Computed values

r2SCAN+rVV10 predicts that orthorhombic Mg₂CdTeSe₂ (Cmc2₁, #36) has a computed minimum direct band gap of 2.45 eV.
PBEsol gives the (211) cubic HoIn surface (Pm3̄m, #221) a workfunction of 3.44 eV.
r2SCAN+rVV10, harmonic gives trigonal ScTe₂ (P3̄m1, #164) a lowest Γ-point optical phonon frequency (r2SCAN, negative if imaginary) of 87 cm⁻¹, a largest vibrational wavenumber at the Brillouin-zone centre (r2SCAN, LO shift omitted) of 225 cm⁻¹, a lowest cell-doubling phonon frequency (r2SCAN, negative if imaginary) of 13 cm⁻¹, a largest-magnitude imaginary frequency in the r2SCAN phonon spectrum (shown as negative, 0 if none) of 0 cm⁻¹, an ω_max (r2SCAN) of 231 cm⁻¹ and a r2SCAN phonon frequency averaged over all modes of 124 cm⁻¹.
RPBE gives the (001) tetragonal GdNi₉In₂ surface (P4/mbm, #127) an E_ad of H using RPBE of -0.339 eV, a RPBE E_ad(CO) of -1.40 eV and a RPBE-calculated ΔE_ads(H) − ΔE_ads(CO) of 1.06 eV.
the study of a defect (r2SCAN+rVV10, against HSE06's band edges, with one trapped carrier's self-interaction removed) gives Si_As in monoclinic Ga₃AsTe₂Se (Cm, #8) a defect formation energy (DFE) with E_F at the center of the band gap, under defect-favoring growth conditions of 0.80 eV.
r2SCAN, Reuss's bound at 300 K gives tetragonal ZrTi₂Ga₄ (I4/mmm, #139) a r2SCAN Reuss-averaged bulk modulus at 300 K of 116.7 GPa.
r²SCAN gives tetragonal W₂Ga₅ (P4/mbm, #127) a mean atomic volume of 15.9 A^3/atom.
r²SCAN predicts that LaMg6Ge2 (P-3m1) has a formation energy per atom of -0.25 eV atom⁻¹.
r²SCAN gives the (112̄6) rhombohedral SrY₂O surface (R3̄m, #166) a specific surface energy of 0.49 J m-2.
HSEsol gives triclinic Sr₈Hg₈OS₁₅ (P1, #1) a total magnetic moment per atom of 0.00 μB/atom.
r²SCAN predicts that monoclinic Ni₁₅Ti₄O₂₄ (Cm, #8) has a maximum local magnetic moment of 1.60 μB, a magnetisation μ_0M of 0.00 T and a magnetic energy difference ΔE = E_other − E_FM (lowest-energy other order) of -139 meV per magnetic atom.
r²SCAN gives orthorhombic Ca₄Fe₂O₇ (Cmce, #64) a formation energy per atom of -2.63 eV atom⁻¹.
r2SCAN+rVV10 predicts that Mg3CdO4 (P-43m) has a mass per unit volume of 4.05 g cm⁻³, a ΔE vs. competing phases of 168 meV per atom and an atomisation energy per atom of 4.70 eV atom⁻¹.
the study of adsorption in HSE06+D4 (starting from r2SCAN's structures) gives the (201̄) monoclinic Ga₄TiO₈ surface (C2/m, #12) an energy change on hydrogen adsorption using the HSE06 hybrid functional with Grimme's D4 dispersion of -0.20 eV.
r²SCAN predicts that tetragonal MgPt₅Si (P4/mmm, #123) has a shear modulus of 85 GPa and an elastic modulus of 225 GPa.
r²SCAN predicts that monoclinic Ag₈Hg₃RhSn₄Se₁₆ (Cm, #8) has a total magnetic moment per atom of 0.00 μB/atom.
r²SCAN predicts that the (101̄1) trigonal W₂Al surface (P3̄m1, #164) has a specific surface energy of 2.84 J m-2.
r²SCAN predicts that tetragonal Li₂AcCu₉ (P4/mbm, #127) has a mean atomic volume of 14.5 A^3/atom.
r²SCAN predicts that orthorhombic Y₂NiInSn₅ (Amm2, #38) has an average energy of a set of vacancies of 1.10 eV.
r²SCAN gives Hᵢ in monoclinic ZrNb₅C₆ (C2/m, #12) a net cell magnetic moment change ΔM for one added H atom of 0.00 μB and a H–host binding energy for a single guest atom of -1.584 eV.
r²SCAN gives Heᵢ in triclinic La₂MgMoO₆ (P1̄, #2) (remark: in a cell of 20 atoms) a He–host binding energy for a single guest atom of -1.70 eV and a ΔV_rel(He_i) of 5.9 Å3.
r2SCAN+rVV10 predicts that the (001) orthorhombic SrSc₂Te₄ surface (Pnma, #62) has a specific surface energy of 0.68 J m-2.
HSE06 gives tetragonal ordered Mg₀.₂Hg₀.₈Te (I4̄m2, #119) a computed electronic band gap of 0.44 eV.
In experiments on Y (P63/mmc), the work function is 3.07 eV (thermal work function). r²SCAN gives the (101̄2) hcp yttrium surface a workfunction of 2.82 eV.
r²SCAN predicts that Ba4LaO5 (I4) has a mass per unit volume of 6.29 g cm⁻³, a ΔE vs. competing phases of 28 meV per atom, an atomisation energy per atom of 5.46 eV atom⁻¹ and a N(E_F) of 0.21 per eV per atom.
PBEsol predicts that monoclinic HfNb₅C₆ (C2/m, #12) has a compression modulus of 309 GPa.
r²SCAN predicts that the (110) tetragonal MgZr₂Be₂ surface (P4/mbm, #127) has a workfunction of 3.68 eV.
r2SCAN+rVV10 predicts that orthorhombic Sb₂O₂(SeO₃) (Aem2, #39) has a mass per unit volume of 5.63 g cm⁻³, a ΔE vs. competing phases of 127 meV per atom and an atomisation energy per atom of 4.01 eV atom⁻¹.
r²SCAN gives the (510) monoclinic Pr₃CoC₄ surface (C2/m, #12) (treated as non-magnetic) a workfunction of 2.68 eV.
r²SCAN predicts that orthorhombic Sm₂Ni₂Hg (Cmmm, #65) has a mass per unit volume of 9.87 g cm⁻³, a ΔE vs. competing phases of -25 meV per atom and a N(E_F) of 0.67 per eV per atom.
HSE06 gives tetragonal Ba₂AgInO₄ (P4/mmm, #123) a computed electronic band gap of 2.48 eV.
r²SCAN predicts that orthorhombic ordered InAs₀.₂₅P₀.₇₅ (Amm2, #38) (gap: HSE06, wavelength: 589, thickness: 500) has a computed Kane energy at the minimum direct band gap of 8.55 eV.